Calculated properties

We ran DD-r2SCAN on substitutional Hf on the Al site neighboring substitutional Si on the Al site in θ-Al₂O₃ [C2/m] (lowest formation energy configuration for each q) (remark: not checked against measurements) and found that its relaxation volume (charge -2, Fermi level at the valence band top) is 15.0 Å³, its relaxation volume (charge -2, Fermi level at the conduction band bottom) is 0.5 Å³, its slope of the formation energy with tensile biaxial strain in the (001) plane (charge -2, Fermi level at the valence band top) is -153 meV/% and its slope of the formation energy with tensile strain under uniaxial stress along [100] (charge -2, Fermi level at the valence band top) is 7 meV/%.

We ran HSE on substitutional C on the O site neighboring substitutional N on the O site in ferroelectric orthorhombic HfO₂ (lowest formation energy configuration for each q) (remark: not checked against measurements) and found that its relaxation volume (charge +3, Fermi level at the valence band top) is 7.6 Å³, its relaxation volume (charge +3, Fermi level at the conduction band bottom) is 11.9 Å³, its slope of the formation energy with tensile biaxial strain in the (001) plane (charge +3, Fermi level at the valence band top) is -83 meV/% and its slope of the formation energy with tensile strain under uniaxial stress along [100] (charge +3, Fermi level at the valence band top) is -89 meV/%.

When S in an interstitial position in ZnO (in the energetically most favorable arrangement on its migration route) is calculated with GGA-PBEsol (remark: a rival form or path lies close; not checked against measurements), the relaxation volume (charge 0) is 17.2 Å³.

We ran r²SCAN on substitutional As on the Si site neighboring substitutional vanadium on the Si site in 4H-SiC (lowest formation energy configuration for each q) (remark: the pair may not be bound; not checked against measurements) and found that its relaxation volume (charge +2, Fermi level at the valence band top) is 4.6 Å³, its relaxation volume (charge +2, Fermi level at the conduction band bottom) is 5.3 Å³, its slope of the formation energy with tensile biaxial strain in the (001) plane (charge +2, Fermi level at the valence band top) is -208 meV/%, its slope of the formation energy with tensile strain under uniaxial stress along [100] (charge +2, Fermi level at the valence band top, minimum over orientations) is -84 meV/% and its slope of the formation energy with tensile strain under uniaxial stress along [100] (charge +2, Fermi level at the valence band top, maximum over orientations) is -83 meV/%.